Calculations on Ca2MgCu4(101) surface (I4/mcm) (film 6.0 angstroms in thickness) with HSE06 hybrid DFT yield a work function φ of 3.38 eV. With HISS, we obtain for LaAuAs(11-20) surface (P3m1) (film 6.6 angstroms in thickness) (remark: doubtful: it includes the strain energy of another functional's geometry) an E_surf of 0.92 J m⁻². Calculations on Fr3Bi(110) surface (Fm-3m) (film 9.9 angstroms in thickness) with r2SCAN+SOC (remark: doubtful: it includes the strain energy of another functional's geometry) yield an E_surf of 0.19 J m⁻². With SevenNet-l3i5 (machine-learned potential), we obtain for Y6IrRhO14 (C2) an isotropic shear modulus μ (Hill approximation) of 56.04 GPa, a VRH-averaged elastic modulus E of 148.1 GPa, a highest phonon frequency at q = 0 for the cell used in the calculation of 641.1 cm^-1, a mixing enthalpy with respect to C2221 Y3IrO7 and C2221 Y3RhO7 of -9.398 meV per atom, a Poisson's ratio from the Hill-averaged bulk and shear moduli of 0.321 and a longitudinal wave velocity of the polycrystalline aggregate of 5.982 km/s.